compound; case; functional; shortest bond from adsorbate Ta to surface Ir [Å]
TaF5 adsorbate on the clean (111) surface of iridium; molecular adsorbate, areal density 0.98 nm⁻²; vdW-DF2; 3.33